DFT results

revTPSS predicts that Cd substituting for Ca in CaRhGe3 [I4mm] (1 in 5) (remark: doubtful: it includes the strain energy of another functional's geometry) has a substitution energy of 2.8 eV.
DFT (LDA) gives hexagonal Y$_{3}$RuIn$_{3}$Ge$_{2}$(10-10) surface [P-62m] (film thickness 6.3 Å) (remark: doubtful: it includes the strain energy of another functional's geometry) a surface energy of 1.3 J/m².
r2SCAN+rVV10+SOC predicts that Pb on the Al site (PbAl) in orthorhombic Ga$_{3}$AlSb$_{4}$ [C222$_{1}$] (1-in-4 replacement) (remark: doubtful: it includes the strain energy of another functional's geometry) has a substitution energy of 1.5 eV.
optPBE-vdW predicts that Te on the Cl site (TeCl) (2-fold site) in monoclinic TaOCl$_{2}$Br [C2/m] (1-in-12 replacement) has a substitution energy of 2.9 eV.
MACE-MPA-0 (machine-learned potential) gives ZrTaC2 [C2/m] a formation energy of -0.8 eV per atom.
DFT (r2SCAN) predicts that tetragonal Mn$_{2}$CrCGe(100) surface [I4/mcm] (film thickness 5.2 Å) has a magnetic moment of 1.4 μB per atom.
vdW-DF2 predicts that Ti2WCo [Cmmm] has a density of states within about 0.4 eV of the Fermi level of 0.979 states/eV per atom, a spin polarisation near the Fermi level of 0.49 %, a shear modulus (Hill average) of 55.16 GPa, a Young's modulus (Hill average) of 148.1 GPa, a largest spin moment on one atom of 0.491 μB and a Poisson's ratio (Hill average) of 0.343.
DFT-PBEsol gives monoclinic La$_{3}$Rh$_{4}$Ga$_{2}$(010) surface [C2/m] (film thickness 6.3 Å) a work function of 3.3 eV.